First-principles data

With ωB97M-V//ωB97X-D3(BJ), we obtain for gaseous BCl(OEt) (name: chloro(ethoxo)boron) a B 2s AO contribution to the ionized MO (vertical ionization) of 33 %, a B 2p AO contribution to the ionized MO (vertical ionization) of 32 %, a Cl 3p AO contribution to the ionized MO (vertical ionization) of 16 %, an O 2p AO contribution to the ionized MO (vertical ionization) of 9 %, a proportion of the orbital vacated on vertical ionisation lying outside the occupied shells of the free atoms of 10 % and a √⟨r²⟩ of the orbital emptied upon vertical ionization of 1.5 Å. With ωB97M-V//ωB97X-D3(BJ), we obtain for gaseous BBr (name: boron monobromide) a B 2s AO contribution to the ionized MO (vertical ionization) of 55 %, a B 2p AO contribution to the ionized MO (vertical ionization) of 23 %, a Br 4p AO contribution to the ionized MO (vertical ionization) of 17 %, a proportion of the orbital vacated on vertical ionisation lying outside the occupied shells of the free atoms of 5 % and a √⟨r²⟩ of the orbital emptied upon vertical ionization of 1.5 Å.